- (111)-oriented bixbyite In2O3 with a bare surface, N atom (bonded to 2 C and Hf, and to In of the surface; one of 2 alike) of intact adsorbed Hf(NMe2)4, 0.56 nm⁻² coverage: PBEsol ΔSCF on r2SCAN+rVV10 geometries (remark: its lab check passed, but had no case like this) EB(N 1s) (adsorbate-free surface E_vac = 0, calibrated to one experimental line) 403.85 eV
- bare TiN (100) substrate, N atom (in H3N2; bonded to H and N, and to Ti of the surface) of the adsorbed product of the step N2H4 → NHNH2* + H* (N2H4 dissociates at a bond to H), 0.86 nm⁻² coverage: RPBE ΔSCF on r2SCAN+rVV10 geometries (remark: its lab check passed, but had no case like this; the program warned about the relaxation's electronic state; the product may have lower forms) EB(N 1s) (EF = 0, calibrated to one experimental line) 398.18 eV, N 1s binding energy shift relative to the substrate peak 0.96 eV
- TiN(001)/a-HfO2/TiN(001) stack, N atom (bonded to 4 Ti at 1.98 to 2.09 Å; 2.2 Å from the defect's centre; in the electrode's outer plane) at a Ti vacancy (in the electrode's outer plane) in a stack: r2SCAN ΔSCF (remark: atoms' shifts narrowly missed their lab check; one small model of the interface; the stack has a lower, rebuilt form) N 1s core-electron binding energy (CEBE) from the Fermi level, with one-line calibration to experiment 395.98 eV, N 1s BE shift vs. the mean BE inside the defect-free electrode -1.14 eV
- bare β-Si3N4(10-10), surface N atom (bonded to 3 Si; 2.0 Å below the adsorbate-free surface's top heavy atom; one of 3 alike) beside intact adsorbed HNMe2, coverage 0.76 per nm²: PBEsol ΔSCF on r2SCAN+rVV10 geometries (remark: its lab check passed, but had no case like this; a bond of the surface opens) EB(N 1s) (adsorbate-free surface E_vac = 0, calibrated to one experimental line) 403.37 eV, N 1s binding energy shift relative to the substrate peak -0.29 eV
- p(2×2) asymmetric-dimer phase of clean Si0.5Ge0.5(100), N atom (bonded to 2 C and Si, and to Si of the surface) of intact adsorbed SiMe3(NMe2), 0.82 nm⁻² coverage: HSE06 ΔSCF on r2SCAN+rVV10 geometries (remark: its lab check passed, but had no case like this; one random arrangement of the alloy) EB(N 1s) (adsorbate-free surface E_vac = 0, calibrated to one experimental line) 405.34 eV
- GaN(0001) with 75% NH2 and 25% NH3 on the top-layer Ga sites, surface N atom (bonded to 3 H and Ga; donating 2 H bonds to N, donating an H bond to O; 0.1 Å below the adsorbate-free surface's top heavy atom) beside reacted acetic acid (split into C2H3O2 (with no bond to the surface) and H (on N)), 0.95 nm⁻² coverage: PBEsol ΔSCF on r2SCAN+rVV10 geometries (remark: its lab check passed, but had no case like this; the slab has an unscreened polarization field; the slab's own field lowers the top's lines by roughly 0.2 eV against the substrate's; other products may be lower) EB(N 1s) (adsorbate-free surface E_vac = 0, calibrated to one experimental line) 403.31 eV, N 1s binding energy shift relative to the substrate peak 2.16 eV
- (0001)-oriented α-Al2O3 with its surface hydroxylated to 15.3 bridging OH per nm², N atom (in a molecule with no bond to the surface; bonded to 2 C and Si; accepting an H bond from O; one of 3 alike) of intact adsorbed SiH(NMe2)3, 0.73 nm⁻² coverage: HSE06 ΔSCF on r2SCAN+rVV10 geometries (remark: its lab check passed, but had no case like this) EB(N 1s) (adsorbate-free surface E_vac = 0, calibrated to one experimental line) 402.80 eV
- pristine Mo(110), N atom (bonded to 2 H and C, and to Mo of the surface) of intact adsorbed MeNH2, 0.89 nm⁻² coverage: r2SCAN ΔSCF on r2SCAN+rVV10 geometries (remark: its lab check passed, but had no case like this) EB(N 1s) (EF = 0, calibrated to one experimental line) 400.02 eV